| formula | symmetry | functional | G [GPa] | modulus of elasticity [GPa] |
|---|---|---|---|---|
| TaYC₂ | R3̄m | r²SCAN+rVV10 | 168 | 403 |
| InCd₂CuS₄ | I4̄2m | r²SCAN+rVV10 | 20 | 56 |